Simulation summary

Na₃InCl₆ (R3̄), Te_Cl defect, 1 in 18; DD-r²SCANH; calculated electronic gap between occupied and empty levels: 3.355 eV; total spin moment ms of the cell: 1 μ_B; largest local spin magnetic moment μ_spin: 0.636 μ_B
InGa2AsSb2 (P3m1), Si substituting for Ga (site 2 of 4), 1 in 12; DFT-r2SCAN; calculated electronic gap between occupied and empty levels: 0.000 eV
TiNbMoCo (Imm2), (010) surface plane, 8.5 Å film; DFT-r2SCAN; mean density of states in a window of roughly ±0.2 eV centred on EF: 1.064 states/eV per atom
chalcopyrite AgGaSe₂, Cd_Ag defect, 1 in 8; PET-OMat-S (machine-learned potential); ΔE_sub: -0.3 eV
LaAuSi (P6̄m2), Sr_La defect, 1 in 8; PET-OMAD-S (machine-learned potential); ΔE_sub: 0.7 eV
Ca₃Cu₃Zn₈ (C2/m); DFT-HSE06; mean density of states in a window of roughly ±0.4 eV centred on EF: 0.350 states/eV per atom
PdSn5 (Fmmm), Bi substituting for Sn (site 1 of 3), 1 in 20; DFT-PBEsol; mean density of states in a window of roughly ±0.4 eV centred on EF: 0.440 states/eV per atom
CdGeP₂ chalcopyrite, Te_Cd defect, 1 in 10; DFT-HSE06; unit-cell edge length a: 5.844 Å; unit-cell edge length c: 10.66 Å; avg. dopant–NN distance (4 neighbors): 2.773 Å; per-atom volume change ΔV/V0: 1.198 %
MgCd₅Zn₆S₉Se₃ (Cm), close pair; r²SCAN+D3(BJ)-ATM; E(pair) − E(isolated defects): 0.019 eV
Y₃PtIn₅ (P6̄2m), (101̄0) surface plane, 12.8 Å film; HSEsol (remark: doubtful: it includes the strain energy of another functional's geometry); specific surface energy: 1.2 J/m^2
B₅PAs₂Sb₂ (Imm2), (010) surface plane, 5.2 Å film; DFT-HSE06 (remark: doubtful); workfunction: 5.4 eV
TaRuPd₂ (P4/mmm), Nb_Ta defect, 1 in 8; DFT-PBEsol; mean density of states in a window of roughly ±0.4 eV centred on EF: 0.659 states/eV per atom
RuRhPt₂Al₄ (P4mm); DFT-HSE06; mean density of states in a window of roughly ±0.2 eV centred on EF: 0.198 states/eV per atom
Hf₂ZrCo (Cmc2₁); DFT-PBEsol; mean atomic volume: 19 Å³/atom
CdTiTeO₆ (P312), (112̄0) surface plane, 7.7 Å film; HSEsol; VBM depth below vacuum: 8.5 eV
ScIn₂CrO₆ (R3), Sn_Cr defect, 1 in 4; DFT-PBEsol (remark: doubtful: the moment doesn't fit the electron count, so bands are partly filled on this k-mesh); total spin moment ms of the cell: 9.034 μ_B; largest local spin magnetic moment μ_spin: 2.506 μ_B